First-principles data

When Sr$_3$Lu$_4$O$_9$ [R32] is calculated with r²SCAN, the energy of formation is -3.48 eV/atom.

We ran r²SCAN+rVV10 with HSE06 band edges on P42/mnm TaO2(100) on I-42d CuInS2(103) (remark: this method failed a lab check: a barrier's change between two metals on one substrate) and found that its electron barrier is 0.194 eV and its hole barrier is 0.994 eV.

We ran r²SCAN+rVV10 on P-4m2 AlInP2(100) [zincblende (110)] on P3121 BaZnO2(01-12) and found that its work of separation is 2.07 J/m², its shortest distance across is 1.74 Å and its interface dipole is 1.25 eV.

We ran r²SCAN+rVV10 on LaS (100) on TiN (100) and found that its work of separation is 1.17 J/m², its shortest distance across is 2.67 Å and its contact potential is -0.779 eV.

When RbLaO$_2$ (0001) on CuGaS$_2$ (101) is calculated with r²SCAN+rVV10, the work of separation is 0.210 J/m², the shortest distance across is 3.23 Å and the interface dipole is -2.38 eV.

When a-Si$_{0.6}$Zn$_{0.4}$O$_{1.6}$ deposited on GaN is calculated with r²SCAN with hybrid band edges (remark: a learned potential made the glass), the hole barrier is 1.56 eV.

We ran r²SCAN+rVV10 with HSE06 band edges on a TiN (100) contact to LuPO$_4$ (110) (remark: this method failed a lab check: a barrier's change between two metals on one substrate) and found that its electron barrier is 2.40 eV and its hole barrier is 5.89 eV.

When Pt$_2$B (0001) on Cu (111), fit 2 is calculated with r²SCAN+rVV10, the work of separation is 3.69 J/m², the shortest distance across is 2.46 Å and the contact potential is 0.513 eV.

We ran r²SCAN+rVV10 on an AuAl$_2$ (111) contact to single-layer Bi$_2$Te$_3$ and found that its unrelaxed work of separation is 0.765 J/m², its spacing is 2.75 Å, its work function of the contact is 4.39 eV and its change of vacuum level on adding the sheet is -0.231 eV.

We ran r²SCAN+rVV10 on Cd (0001) in contact with SrHfO$_3$ (001) and found that its spacing is 2.48 Å.

We ran r²SCAN+rVV10 on Al (100) on TaON (11-1) (remark: this method failed a lab check: work of separation) and found that its work of separation is 1.52 J/m².

We ran r²SCAN+rVV10 on CuZn(110) on TiO2(001) (anatase structure) and found that its spacing is 1.31 Å.